At the r²SCAN+rVV10//rev-vdW-DF2 level, Ti(C2H5)Br3_ads → Ti(C2H4)Br3_ads + H_ads on aluminum-terminated Al3Ti(110) (remark: this method puts whole depositions too far uphill) shows a reaction energy with each species adsorbed separately of 0.36 eV. At the RPBE//rev-vdW-DF2 level, the decomposition of surface-bound H2O to surface-bound OH and H on Mo(110) with 15.2 coadsorbed O atoms per nm² (1.12 nm² cell) (remark: not checked against measurements; the surface itself rearranges) shows a reaction energy with each species adsorbed separately of 0.99 eV.